Crystal; Space group; Case; Theory; Remark; Result
cubic diamond (C); -; Be–Al defect pair (Be_C–Al_C), lowest formation energy configuration for each q; DD-r²SCAN; -; "transition level ε(+/0) measured from the VBM 0.66 eV; pressure coefficient of the (+1/0) charge transition level with respect to the valence band edge 1 meV/GPa; pressure coefficient of the energy separation from the (+1/0) level up to the CBM 4 meV/GPa"
HfB2; P6/mmm, #191; AlB2-type, uniaxial tension along [0001], other stress components relaxed; DFT-r2SCAN; -; "E_strain at tensile strain ε = 30% 702.1 meV per atom; E_strain at tensile strain ε = 32.5% 787.4 meV per atom; E_strain at tensile strain ε = 35% 872.3 meV per atom; E_strain at tensile strain ε = 37.5% 956.1 meV per atom; E_strain at tensile strain ε = 40% 1038.3 meV per atom"
4H-SiC; P6_3mc, #186; S–B defect pair (S_C–B_Si), 4H polytype, charge 0, spin 1/2, on the hexagonal site of C and the hexagonal site of Si, about Cs symmetry, nucleus: C with 4 Si at 1.84 to 1.89 Å, 1.84 Å from the atom with the most spin; PBEsol on HSE06 geometries; "the cell is far too small for this state; sensitive to the k-mesh; rough, as it's sensitive to the k-mesh"; "¹³C isotropic hyperfine parameter a_iso 37.6 MHz; axial component b of the carbon-13 hyperfine tensor (A∥ = a + 2b) -0.25 MHz"
splitting of Ru(PF3)4* into Ru(PF3)3* + PF3* on the mixed aluminum/ruthenium-terminated RuAl(110) surface; -; -; RPBE//rev-vdW-DF2; -; forward barrier Ea,fwd, referenced to the adsorbed reactant 0.32 eV
subsurface interstitial N under the Si/Ti-terminated TiSi(210) surface; -; axes b < c < a, 1.0 N atoms/nm², most stable site up to 2.15 Å deep; rev-vdW-DF2; -; "perpendicular height of nitrogen measured from the outermost atoms of the clean surface -1.93 Å; N–Ti nearest-neighbour distance 1.97 Å; N–Si nearest-neighbour distance 1.97 Å; Bader effective charge of N -1.71 e"
aqueous-phase oxidation of SiH2(GeH3)-GeH3 (a model cluster for SiGe) with H2O2 at the Si-Ge bond; -; 6 more waters included explicitly, 1 mol dm⁻³ etchant, oxidation proceeds stepwise; r²SCAN-D4/SMD//B3LYP-D4; "this method missed its lab check; ωB97M-V's barriers for Ge and SiGe are far above those from measured etch rates"; "Gibbs energy of activation at 25 °C taken as the largest increase from the reactants or any preceding minimum 77.9 kJ mol⁻¹; log10(k_Eyring/s⁻¹) per bond at 25 °C with 1 mol/L etchant -0.9"
amorphous Al2O3/amorphous InGa3Zn2O8 heterostructure; -; "added O atom (bonded to 1 Ga at 1.89 Å, 1 Zn at 2.02 Å and 2 In at 2.20 to 2.36 Å; 6.4 Å into the amorphous InGa3Zn2O8 from the interface) at interstitial O (charge 0; 6.4 Å into the amorphous InGa3Zn2O8 from the interface) in a stack"; PBEsol ΔSCF on HSE06 geometries; "atoms' shifts narrowly missed their lab check; one small model of the interface; includes a wider rearrangement of the stack; atoms move off their sites"; "core-level shift (CLS) of O 1s from its mean binding energy inside the pristine (defect-free) amorphous InGa3Zn2O8 -0.09 eV; initial-state component of the O 1s binding-energy shift, referenced to the average peak position inside the pristine a-InGa3Zn2O8 0.08 eV; screening contribution to the O 1s binding-energy shift with respect to the average inside the a-InGa3Zn2O8 without the defect -0.17 eV"
the reaction Cu(hfac)(cod)* + O* → Cu(cyclo[CH2CH2CHCHCH2CHCHCH])(hfac)* + OH* on Cu(111); -; cod: 1,5-cyclooctadiene, hfac: hexafluoroacetylacetonate; harmonic transition-state theory on r²SCAN+rVV10//rev-vdW-DF2; the same calculation in rev-vdW-DF2 missed its lab check on barriers; log10 of the reverse rate constant in s⁻¹ at 300 °C, per site at unit coverages 5.6